DFT results

4H-SiC (P63mc), C_Si–B_Si complex, 4H polytype, charge 0, spin 1/2, on the quasi-cubic site of Si and the quasi-cubic site of Si, about C1 symmetry, nucleus: C with 1 C at 1.67 Å and 3 Si at 1.92 to 1.94 Å, 2.53 Å from the atom with the most spin by DD-PBE0 on HSE06 geometries => isotropic ¹³C hyperfine coupling constant 46.9 MHz, ¹³C anisotropic hyperfine parameter b (A∥ = a + 2b) 5.78 MHz, net unpaired spin inside the atomic Voronoi polyhedron 0.055 electrons
diamond (C), N_C–As_C complex, charge +1, spin 1/2, about Cs symmetry, nucleus: C with 4 C at 1.53 to 1.55 Å, 2.34 Å from the atom with the most spin by PBEsol on HSE06 geometries => isotropic ¹³C hyperfine coupling constant 22.5 MHz, ¹³C anisotropic hyperfine parameter b (A∥ = a + 2b) 2.15 MHz, net unpaired spin inside the atomic Voronoi polyhedron 0.021 electrons